Calculated properties

- BiSbSeTe₂ [No. 160], sheet, thickness of 2 layers: PBEsol+D3 (remark: doubtful) ionization energy 5.08 eV
- CuBS₂ (1 1 0) surface [No. 122], 7.1 Å thick film: DFT-LDA ionization energy 5.51 eV
- GeSi2 [C2/c], (001) surface, 12.9 Å film, hydrogen-capped: AM05 ionization energy 4.30 eV
- ordered GaTe₀.₅S₀.₅ [No. 160], sheet, thickness of 2 layers: PBEsol+D3 (remark: doubtful) ionization energy 5.53 eV
- Bi₃SbTe₆, neutral Te vacancy (site 1 of 6) in a sheet, 20-atom supercell: HSE06 hybrid DFT ionization energy 5.16 eV
- ordered ZnS₀.₇₅Se₀.₂₅ (112̄0) surface [No. 156], 3.8 Å thick film: DFT (PBEsol) ionization energy 6.10 eV
- SnPtS3Se [Pm], sheet, 2 layers: DFT-LDA (remark: doubtful) ionization energy 6.31 eV
- Be3CdS3Se [R3m], (11-20) surface, 9.0 Å film: DFT (PBE) ionization energy 5.36 eV
- SnSe₂ (1 1 0) surface [No. 122], 10.2 Å thick film: PBE+D3 ionization energy 5.88 eV
- LiZnN [F-43m], (110) surface, 5.2 Å film: RPBE+D3 ionization energy 3.93 eV
- ordered Ge₀.₅Si₀.₅O₂ (1 0 0) surface [No. 31], 5.6 Å thick film: DFT (PBE) ionization energy 7.69 eV
- GaAl₅N₆, (10-10) film, ~9 Å thick ({11-20} of the parent hexagonal lattice), outermost Al replaced by In: HSE06 hybrid DFT ionization energy 5.80 eV
- GeZrO₄ (0 1 0) surface [No. 65], 6.7 Å thick film: DFT (PBE) ionization energy 7.52 eV
- NbS₂Cl₂ [No. 12], sheet, 1 layer thick: rev-vdW-DF2 ionization energy 5.85 eV
- wolframite-type InNbO₄ (0 0 1) surface, 7.7 Å thick film: HSE03 ionization energy 7.47 eV
- C₃Si (112̄0) surface [No. 160], 8.5 Å thick film: r2SCAN meta-GGA ionization energy 5.03 eV
- RuSeTe (1 0 0) surface [No. 31], 9.8 Å thick film: HSE06 hybrid DFT (remark: doubtful: the step to a band edge, which was taken from another method's bands, may not hold here) ionization energy 5.45 eV
- CdZn₂S₃ (1 0 0) surface [No. 119], 7.9 Å thick film: PBE+U ionization energy 6.07 eV
- rutile HfO2 [P42/mnm], (001) surface, 8.0 Å film: DFT-LDA ionization energy 5.59 eV
- BiSb₃Se₂Te₄ [No. 6], sheet, 1 layer thick: PBE+D3(BJ) ionization energy 4.98 eV
- Cd₂PI (112̄0) surface [No. 156], 4.3 Å thick film: DFT (PBEsol) ionization energy 5.70 eV
- MgZnO2 [P3m1], (11-20) surface, 6.5 Å film: r2SCAN+rVV10 ionization energy 5.92 eV
- zincblende Si₀.₅Ge₀.₅ (1 1 0) surface, H-terminated 11.9 Å slab: DFT (PBE) ionization energy 4.51 eV
- InAs, (110) film, about 9 Å thick, with Sb for the outermost As: HSEsol ionization energy 4.91 eV